Calculated properties

Task: estimate the GLLB-SC result for monoclinic NO2 (at a pressure of 6 GPa).
Answer: calculated band gap 3.9 eV

Task: estimate the LDA result for HgGaAlS3Se (P1, triclinic) ((010) biaxial strain, ε = -1%).
Answer: energy relative to the unstrained cell 1.239 meV/atom and mean in-plane stress, positive in tension -0.845 GPa

Q: What does HSE06+BSE give for TiAsPO6F2 (P3m1)?
A: The binding energy of the lowest direct exciton is 1.303 eV, the energy of the lowest bright exciton is 3.481 eV and the refractive index at 589 nm with excitons is 1.873.

Q: What does HISS give for V4InGeN2 (P-6m2, hexagonal)?
A: The calculated band gap is 0.0 eV.

Task: estimate the PET-OMat-S+D3(BJ) (machine-learned potential) result for CuSi2P3 (Imm2, orthorhombic).
Answer: energy of formation -0.2 eV/atom

Q: What does r²SCAN give for SrBi2HfO6 (R3, rhombohedral) (at a pressure of 6 GPa)?
A: The calculated smallest direct gap is 3.505 eV.

Task: estimate the PET-OMat-S (machine-learned potential) result for Ba2Te2SeS (P1, triclinic) ((001) biaxial strain, ε = +1.2%) (remark: without LO-TO splitting).
Answer: top optical phonon 297 cm-1

Task: estimate the PBEsol0 result for ScIn2N3 (P-3m1, trigonal) (-2.25% (0001) biaxial strain, out-of-plane dimension fixed).
Answer: calculated smallest direct gap 3.107 eV